r2SCAN+D3(BJ) gives a nanosheet of ZrTe (P4/nmm) (1L) a ΔE_f of -0.90 eV per atom.